Computed values

Si(100)-(2×1) with Cl-Si-Si-Cl dimers versus OH-terminated amorphous SiO<sub>2</sub> (4.1 groups/nm²), initial uptake of GeCl4 with no inhibitor, 10 Pa precursor partial pressure / transition-state theory on HSE06-D3(BJ)//r2SCAN+rVV10 (no better than guessing on published processes) (remark: r2SCAN+rVV10 missed its lab check on sticking probabilities; first steps on ideal surfaces, not a film's selectivity; one patch of a glass that a learned potential made; the limits are for a further step that takes 1 s or no time; the reference surface relaxed to a lower form; the slab has a lower form; this approach missed its lab check on selectivity; uptake on Cl-terminated Si may be too high; uptake on SiO2 may be too high) / lower limit of log10 of the uptake rate on Cl-terminated Si over that on SiO2 (400 °C): -18.2 / lower limit of log10 of the uptake rate on Cl-terminated Si over that on SiO2 (500 °C): -17.5 / lower limit of log10 of the uptake rate on Cl-terminated Si over that on SiO2 (600 °C): -16.9 / upper limit of log10 of the uptake rate on Cl-terminated Si over that on SiO2 (400 °C): -10.8 / upper limit of log10 of the uptake rate on Cl-terminated Si over that on SiO2 (500 °C): -9.3 / upper limit of log10 of the uptake rate on Cl-terminated Si over that on SiO2 (600 °C): -8.1